First-principles data

Crystal  Symmetry  Case  Method  Remark  Result
zinc-blende InP  F-43m  interstitial F, charge -1, no free-carrier scattering  PBEsol (partly with r²SCAN force constants) + T-matrix and Boltzmann transport  the same calculation in r2SCAN missed its lab check on dopants that give free carriers; the defect's scattering is probably a little low  lattice thermal conductivity at 300 K (1e17 defects/cm³) 51.1 W/(m K); lattice thermal conductivity at 300 K (1e18 defects/cm³) 50.6 W/(m K); lattice thermal conductivity at 300 K (1e19 defects/cm³) 46.3 W/(m K); lattice thermal conductivity at 300 K (1e20 defects/cm³) 29.8 W/(m K); lattice thermal conductivity at 300 K (1e21 defects/cm³) 13.3 W/(m K)
reaction Co(iPr-dad)* → Co(CH3CH(CH3)NCHCHNC(CH3)CH3)* + H* on Al/Co-terminated CoAl(110)  -  iPr-dad: 1,4-diisopropyl-1,4-diazabutadiene  harmonic transition-state theory on RPBE//rev-vdW-DF2  -  log10 of the forward rate constant in s⁻¹ (200 °C) 11.6; log10 of the forward rate constant in s⁻¹ (300 °C) 11.8; log10 of the forward rate constant in s⁻¹ (400 °C) 12.0; log10 of the backward rate constant in s⁻¹ (300 °C, per site at unit coverages) 6.5
am-Ga2O3  -  O atom (bonded to 3 Ga; 3.46 Å from the defect) at an O vacancy (charge 0; the missing O was bonded to 3 Ga; nearest metals Ga at 1.2 Å, Ga at 1.9 Å, Ga at 2.5 Å, Ga at 3.3 Å and Ga at 3.4 Å)  HSE06 on r²SCAN geometries  such values missed their lab check; a learned potential made the glass; includes a lasting rearrangement of the glass  quadrupole coupling C_Q of ¹⁷O 6.40 MHz
gaseous ZnCl(NSi2H6)  -  name: chloro(disilylamido)zinc  binary-encounter-Bethe (BEB) theory on Hartree-Fock orbitals with an ωB97M-V threshold  not checked against measurements  electron-impact ionization rate coefficient (Maxwellian electrons, kT = 2 eV) 2.9e-16 m³/s; electron-impact ionization rate coefficient (Maxwellian electrons, kT = 3 eV) 2.7e-15 m³/s; electron-impact ionization rate coefficient (Maxwellian electrons, kT = 5 eV) 1.9e-14 m³/s; electron-impact ionization rate coefficient (Maxwellian electrons, kT = 10 eV) 1e-13 m³/s
clean m-HfO2(001)  -  surface Hf atom (bonded to 4 O, and to Cl of the adsorbate; 0.9 Å below the adsorbate-free surface's top heavy atom) beside reacted SiMe3Cl (split into C3H9Si (on O) and Cl (on Hf)), coverage 0.95 per nm²  r²SCAN ΔSCF on r²SCAN+rVV10 geometries  its lab check passed, but had no case like this; the surface is metastable, as it has a lower form; other products may be lower; less sure for a transition metal in a compound  core-level Hf 4f7/2 binding-energy shift (relative to the substrate's own line) 0.00 eV; initial-state part of the Hf 4f7/2 shift (relative to the substrate's own line) -0.17 eV; final-state (screening) part of the Hf 4f7/2 shift (relative to the substrate's own line) 0.17 eV
(110)-oriented MgF2 surface  -  ligand transfer F* + BCl3 → Cl* + BFCl2, which hands Cl to a top Mg atom (originally bonded to 5 F), 1.58 nm² cell  rev-vdW-DF2//r²SCAN+rVV10  not checked against measurements; the ligand ends on another atom  reaction energy (from the separated reactants to the separated products) -0.14 eV
Cu  Fm-3m  substitutional zinc (ZnCu)  LAK + defect scattering theory  -  residual resistivity in the dilute limit 0.279 μΩ cm per at.%
gas-phase dissociation Si(vinyl)F → SiF + C2H3  -  -  r²SCAN-D4//ωB97X-D3(BJ)  not checked against measurements  bond dissociation energy at 0 K 3.44 eV
zircon-type HfSiO4  -  nitrogen-hydrogen pair (N(O)–H(i)), charge -1, spin 1/2, about C1 symmetry, nucleus: N with 1 H at 1.03 Å, 1 Si at 1.70 Å and 2 Hf at 2.18 to 2.28 Å, part of the defect, 3.86 Å from the atom with the most spin  PBEsol on HSE06 geometries  this charge is never the stable one; not a gapped ground state in this method  isotropic ¹⁴N hyperfine coupling a -0.34 MHz; axial ¹⁴N hyperfine coupling b (A∥ = a + 2b) 0.05 MHz; quadrupole coupling eQVzz/h of ¹⁴N 2.10 MHz; net spin on the atom (in its Voronoi cell) 0.002 electrons
MoAl4  Cm  -  rev-vdW-DF2  -  energy of formation -0.25 eV per atom
Al  Fm-3m  substitutional nickel (NiAl)  r²SCAN  -  relaxation volume (216-site supercell) -9.4 Å³; distance from the defect atom to the nearest Al atom 2.75 Å
otherwise uncovered Si0.5Ge0.5(001)-2×1, commensurate with the silicon lattice at −2.0% strain  -  reaction SiCl2* → SiCl* + Cl* (decomposition of an adsorbed fragment; the group's Cl moves to a surface Ge atom that is bonded to its site) bridging neighbouring atoms of two dimers in one row (Si and Si), 2.36 nm² cell  HSE06-D3(BJ)//r²SCAN+rVV10  not checked against measurements; one random arrangement of the alloy; the reference surface relaxed to a lower form  reaction energy 0.21 eV